First-principles data

formula  space group  case  method  remark  result
Ge3SeTe2  #71  -  r²SCAN  -  formation energy from the elements 0.0 eV atom⁻¹
MoVPt2Se8  P2/m  -  r2SCAN+rVV10  -  theoretical density 7.585 g/cm^3; mean NN distance 2.522 Å; unit-cell parameter a 6.394 Å; lattice parameter b 3.583 Å; cell length c 11.17 Å; β angle of the conventional unit cell 90.19 °
F6IrZn  #148  -  vdW-DF-C09  doubtful: it includes the strain energy of another functional's geometry  formation energy from the elements -1.9 eV atom⁻¹
GePtS3Se  #6  lattice fixed to that of ZrPtS3Se  PBEsol  -  calculated direct gap Eg,dir 0.958 eV
O3PbTa  #221  -  r²SCAN  -  theoretical density 10.84 g/cm^3; mean NN distance 2.197 Å; unit-cell parameter a 4.058 Å; average nearest-neighbor distance at the 12-coordinate Pb site 2.869 Å
C5H10N2O7P2  P-1  at 2 GPa  r2SCAN0  -  calculated direct gap Eg,dir 7.266 eV
AlCu3Ti  #166  ordering with R-3m symmetry, 57% of pairs unlike  r²SCAN  -  formation energy from the elements -0.2 eV atom⁻¹
Cr2Zn2CoNi  Amm2  -  vdW-DF2  -  density of states within about 0.2 eV of the Fermi energy 0.645 states/eV per atom